Computed values

When Hg2Cd6S7Se (P3m1) (-1% biaxial strain in the (11-20) plane) is calculated with Stillinger-Weber (force field), the energy relative to the unstrained structure is 1.972 meV/atom and the mean in-plane stress σ_∥ (positive = tensile) is -1.260 GPa.
We ran PBEsol on SrMg₂Bi₂O₈ (No. 148) and found that its m_h* (harmonic average over directions) is 2.616 m_e.
We ran PBEsol on Sc₈C₂N₂Se₃S (No. 12) (-3% biaxial strain in the (001) plane) and found that its V/N is 14.5 Å³ per atom.
When Cu2ZnGeS2Te2 (C2) is calculated with SevenNet-l3i5 (machine-learned potential), the enthalpy of formation is -0.30 eV atom⁻¹.
We ran HSE06 on SrMoS₄ (No. 141) (+3% biaxial strain in the (001) plane) and found that its strain along the (001) plane normal is -1.111 %.
When Al₅P₂Bi₃ (No. 44) is calculated with MACE-MPA-0 (machine-learned potential), the enthalpy of formation is -0.13 eV atom⁻¹.
We ran PET-OMat-S (machine-learned potential) on Mn2CrGaO6 (R3) and found that its bulk modulus B_0 is 169 GPa.
When Pt₂PdTeSe₅ (No. 8) is calculated with MACE-MPA-0 (machine-learned potential) (remark: doubtful: it relaxed to a cell whose proportions differ from the given one's by over 8%), the V/N is 23.2 Å³ per atom.
We ran PBEsol on MgCdScN (No. 160) and found that its V/N is 16.9 Å³ per atom.
When K₅CuO₂Te (No. 123) is calculated with HSE06, the calculated lowest direct band-gap energy E_dir is 2.640 eV.
When Ga₂Te₂ClBr (No. 8) is calculated with vdW-DF-cx, the m_h* (harmonic average over directions) is 0.571 m_e.
We ran LDA on VPt₃Se₆Te₂ (No. 156) (remark: doubtful: the cells may differ in a second way, such as a distortion that only some of them made, so their differences needn't come from the stated change) and found that its average DOS within approximately ±0.4 eV of the Fermi level is 0.464 states/eV per atom.